First-principles data

compound  symmetry  system  method  remark  E_f [eV]
MgCu2-type Pd2Ba  -  neutral O interstitial, barium-rich, 24 atoms/cell  MACE-MPA-0 (machine-learned potential)  -  -1.40
Al4Ni3Co  Im-3m  neutral Ni on the Al site, 32-atom cell, chemical potentials of the pure elements  DFT (r2SCAN)  doubtful: it includes the strain energy of another functional's geometry  1.20
Hf8C5  R-3m  neutral Hf monovacancy (4-fold site), carbon-rich, 26 atoms/cell  PET-OMAD-S (machine-learned potential)  -  4.32
SnInNb6  Pm-3  neutral In on the Sn site, 32-atom cell, chemical potentials of the pure elements  DFT (PBEsol)  -  0.82